Mg-doped Σ9 (221)[11̄0] symmetric tilt grain boundary in bcc Mo (one solute atom per 0.89 nm²) was studied in r²SCAN (remark: only its sign was checked against measurements), where its solute-induced change in the work of separation per solute atom in the Rice-Wang model, lowest-energy site on either fracture surface (negative = embrittling) equals -1.14 eV and its Δ(2γ_int), solute at its most stable site on either fracture surface equals -0.20 J m-2. gaseous PMe2 was studied in PBE0-D3(BJ), where its central-atom-to-ligand P-C distance equals 1.839 Å, its intrinsic atomic orbital charge on the central P equals 0.34 e and its Bader partial charge on the P centre equals 1.01 e. Ruddlesden-Popper Sr₃Ti₂O₇ with 2 Ti replaced by Sn per 2 formula units (lowest arrangement found, stress-free, space group P21/m, the ideal Ruddlesden-Popper cell's axes a ≤ b) was studied in r2SCAN+rVV10 (remark: this method missed its lab check), where its soft-mode wavenumber along a equals 131 1/cm, its frequency of the soft mode polarized along b equals 131 1/cm, its soft-mode frequency ωs in the c direction equals 185 1/cm, its soft-mode share of the a-axis lattice permittivity equals 0.29, its proportion of the ionic dielectric response along b arising from the soft phonon equals 0.29 and its soft-mode dielectric strength normalised to the sum over all polar phonons (E ∥ c) equals 0.22. The densely packed, square-faceted A step on the (111) facet of scandium trialuminide (Al₃Sc) (L12 structure, unreconstructed, one layer high, from the vicinal (223) surface with terraces 11.6 Å wide, second lowest-energy edge termination in PBEsol at midway chemical potentials, whose least coordinated atom is Al with 7 neighbours, with 0.33 fewer Sc atoms per period than the crystal and its terraces would have) was studied in LDA on rescaled PBEsol geometries (remark: such dipoles came out smaller than the few measured ones), where its step dipole moment per repeat unit (positive when it reduces the work function) equals 0.321 D. A vacancy–vacancy defect pair (Vac_O–Vac_O) in IGZO (InGaZnO₄) (P2/m) (with its cations ordered, on the O site with 1 Ga + 3 In neighbours at a mean 2.15 Å and the O site with 1 Ga + 3 In neighbours at a mean 2.15 Å, net spin 1 μB at charge +3 and 0 μB at charge +2) was studied in HISS (remark: one charge is never the lowest (negative U); an unsure charge correction; such values missed their lab check), where its E(q = +3, Req of q = +2) − E(q = +3, Req of q = +3) equals 1.18 eV, its SHR in charge state +3, from the geometry of charge state +2 equals 63, its accepting-mode phonon energy ħΩ for charge state +3, along the +3/+2 configuration coordinate equals 16 meV, its E(q = +2, Req of q = +3) − E(q = +2, Req of q = +2) equals 1.09 eV, its SHR in charge state +2, from the geometry of charge state +3 equals 53 and its accepting-mode phonon energy ħΩ for charge state +2, along the +3/+2 configuration coordinate equals 17 meV. Within GGA-PBEsol, polar Pca2₁ ZrO₂ with cation-site fractions of 6.25% Y and 6.25% Ta ((001) film at +2% biaxial strain, one quasi-random Zr28Y2Ta2O64 cell, uniform polarization reversal with the polar and spacer layers swapping roles) (remark: not checked against measurements) is found to have a ferroelectric switching barrier of 12.2 meV per formula unit, a total energy change on polarization reversal with the dopant configuration frozen of -2.0 meV per formula unit and a Ps = ΔP/2 along the c axis of 45.7 μC/cm². tungsten disilicide (WSi₂) (I4/mmm) (C11b structure, in tension along [110], other stresses relaxed) was studied in r²SCAN, where its lateral strain ε_lat normal to the plane containing the load axis and [001] at 1% longitudinal tensile strain equals -0.1 %, its lateral strain ε_lat normal to the plane containing the load axis and [001] at 2.5% longitudinal tensile strain equals -0.3 %, its lateral strain ε_lat normal to the plane containing the load axis and [001] at 5% longitudinal tensile strain equals -0.5 %, its lateral strain ε_lat normal to the plane containing the load axis and [001] at 7.5% longitudinal tensile strain equals -0.8 % and its lateral strain ε_lat normal to the plane containing the load axis and [001] at 10% longitudinal tensile strain equals -1.0 %. A full inhibitor layer of (dimethylamino)trimethylsilane (bound by SiMe3(NMe2) + H* → SiC3H9* + C2H7N) on amorphous Si₂N₂O surface model with NH₂, OH and NH groups at respective areal densities of 1.7, 3.4 and 3.4 nm⁻² (1.18 nm² cell, 2.5 molecules per nm²) was studied in optB88-vdW//r2SCAN+rVV10 (remark: r2SCAN+rVV10 missed its lab check on layers' densities and losses; one patch of a glass that a learned potential made; the slab has a lower form), where its mean energy of reaction per molecule equals -0.83 eV and its ΔE_rxn for re-adsorbing the most weakly bound molecule equals -0.61 eV.